1. Hg3Sn2Se5 in I4/mmm, no. 139: PBEsol electronic density of states near the Fermi level (within about 0.2 eV) 0.283 states/eV per atom
2. IrCo2Cu2Al in Imm2, at 12 GPa: v2-sregTM electronic density of states near the Fermi level (within about 0.2 eV) 0.755 states/eV per atom, spin polarization P close to the Fermi level -32.12 %, largest local magnetic moment (spin contribution) 1.412 μ_B
3. Mg2Pb in Fm-3m: PBEsol (remark: doubtful) electronic density of states near the Fermi level (within about 0.2 eV) 0.088 states/eV per atom
4. TaV2CrN4 in R3m, no. 160, in the unit cell of TaNb2CrN4: r2SCAN electronic density of states near the Fermi level (within about 0.2 eV) 0.519 states/eV per atom, spin polarization P close to the Fermi level 55.36 %, largest local magnetic moment (spin contribution) 2.989 μ_B
5. InGa3As2Bi2 in Pmm2, no. 25, in the unit cell of InGa3As2Sb2: SCAN electronic density of states near the Fermi level (within about 0.2 eV) 0.040 states/eV per atom
6. NiAuAl4 in P3m1, no. 156: PBEsol+SOC (remark: doubtful) electronic density of states near the Fermi level (within about 0.2 eV) 0.354 states/eV per atom
7. AmOCl in P4/nmm, +1.5% uniaxial strain along [110]: PBEsol+SOC (remark: doubtful) electronic density of states near the Fermi level (within about 0.2 eV) 1.553 states/eV per atom
8. Ni4In2Sn in R-3m, no. 166: PBEsol electronic density of states near the Fermi level (within about 0.2 eV) 0.849 states/eV per atom
9. CrNi2AuN in P4/mmm, no. 123: MVS (remark: not the ground state) electronic density of states near the Fermi level (within about 0.2 eV) 0.601 states/eV per atom, spin polarization P close to the Fermi level -6.72 %, largest local magnetic moment (spin contribution) 2.879 μ_B
10. Ag2Cu2Al in Imm2, no. 44, -1% [100] uniaxial strain: SG4 electronic density of states near the Fermi level (within about 0.2 eV) 0.273 states/eV per atom
11. Ir2Cu3Al3 in P3m1, no. 156: AM05+SOC electronic density of states near the Fermi level (within about 0.2 eV) 0.338 states/eV per atom
12. ZnNi5 in Cmmm, no. 65: LDA electronic density of states near the Fermi level (within about 0.2 eV) 1.390 states/eV per atom, spin polarization P close to the Fermi level -52.81 %, largest local magnetic moment (spin contribution) 0.397 μ_B
13. NiAgCu2 in P2/m, no. 10, +2% biaxial strain parallel to (100), zero out-of-plane strain: SCAN electronic density of states near the Fermi level (within about 0.2 eV) 0.494 states/eV per atom, mean magnitude of the group velocity on the Fermi surface 5.195 10⁵ m/s, total energy per atom referenced to zero strain 8.524 meV/atom, average in-plane stress (tensile positive) 6.230 GPa
14. V3S2Te4 in P3m1, no. 156, in the unit cell of Nb3S2Te4: GAM electronic density of states near the Fermi level (within about 0.2 eV) 0.342 states/eV per atom, spin polarization P close to the Fermi level 14.59 %, largest local magnetic moment (spin contribution) 1.641 μ_B
15. La2LuScGa4 in P4/mmm, no. 123: r2SCAN electronic density of states near the Fermi level (within about 0.2 eV) 0.526 states/eV per atom
16. Zr4CuNi in I422, no. 97: PBEsol electronic density of states near the Fermi level (within about 0.2 eV) 1.038 states/eV per atom, G_Hill 25.65 GPa, Young's modulus (Voigt–Reuss–Hill average) 71.99 GPa, elastic constant C11 172.5 GPa, elastic constant C12 113.3 GPa, elastic constant C13 98.58 GPa
17. GaB4P5 in R3m, no. 160: AM05 electronic density of states near the Fermi level (within about 0.2 eV) 0.086 states/eV per atom
18. CaLa2Ag6 in P6/mmm, no. 191: HSE06 electronic density of states near the Fermi level (within about 0.2 eV) 0.629 states/eV per atom
19. Cu3Se2 in R32, no. 155, 4 GPa: HSE06 electronic density of states near the Fermi level (within about 0.2 eV) 0.507 states/eV per atom
20. BaNiPdP4 in I-4m2, -1% uniaxial strain along [100]: PBEsol electronic density of states near the Fermi level (within about 0.2 eV) 0.354 states/eV per atom, total energy per atom referenced to zero strain 0.255 meV/atom, uniaxial stress σ (positive in tension) -0.384 GPa
21. Sc2PdSb3 in P-4m2, no. 115, ε_biax = -0.75% in the (001) plane: PBEsol electronic density of states near the Fermi level (within about 0.2 eV) 0.623 states/eV per atom, total energy per atom referenced to zero strain 1.069 meV/atom, average in-plane stress (tensile positive) -1.111 GPa
22. ScRh4In3 in R-3m, no. 166: r2SCAN+SOC electronic density of states near the Fermi level (within about 0.2 eV) 0.481 states/eV per atom
23. LaNiO3 in R-3c: TPSS electronic density of states near the Fermi level (within about 0.2 eV) 0.324 states/eV per atom
24. YAuPb in P63/mmc: PBEsol electronic density of states near the Fermi level (within about 0.2 eV) 0.709 states/eV per atom, G_Hill 28.81 GPa, Young's modulus (Voigt–Reuss–Hill average) 77.05 GPa, elastic constant C11 140.4 GPa, elastic constant C12 84.87 GPa, elastic constant C13 58.56 GPa
25. PtCo3Ge2 in P-6m2, no. 187: PBEsol electronic density of states near the Fermi level (within about 0.2 eV) 0.939 states/eV per atom, spin polarization P close to the Fermi level -26.40 %, largest local magnetic moment (spin contribution) 0.552 μ_B
26. hafnium(IV) sulfide in P6_3/mmc, no. 194, in the unit cell of TiS2: rev-vdW-DF2 electronic density of states near the Fermi level (within about 0.2 eV) 0.138 states/eV per atom
27. Rh5PtNi4 in P3m1, -3.6% uniaxial strain along [0001], other dimensions held: r2SCAN electronic density of states near the Fermi level (within about 0.2 eV) 1.294 states/eV per atom, spin polarization P close to the Fermi level -7.85 %, largest local magnetic moment (spin contribution) 0.939 μ_B
28. CdV2Se4 in C2/m, on the lattice of MgV2Se4: PBEsol electronic density of states near the Fermi level (within about 0.2 eV) 0.491 states/eV per atom
29. TaPt2 in Fd-3m: r2SCAN electronic density of states near the Fermi level (within about 0.2 eV) 0.978 states/eV per atom
30. MgTi3Co4 in R-3m, no. 166: PBEsol electronic density of states near the Fermi level (within about 0.2 eV) 0.663 states/eV per atom, spin polarization P close to the Fermi level 34.76 %, largest local magnetic moment (spin contribution) 0.632 μ_B
31. Ta5WMn4 in P4/mmm, no. 123, 3 GPa: r2SCAN+rVV10 electronic density of states near the Fermi level (within about 0.2 eV) 0.461 states/eV per atom
32. vanadium(IV) selenide in R-3m, no. 166, in the unit cell of SnSe2: SCAN+rVV10 electronic density of states near the Fermi level (within about 0.2 eV) 0.772 states/eV per atom, spin polarization P close to the Fermi level 78.92 %, largest local magnetic moment (spin contribution) 1.677 μ_B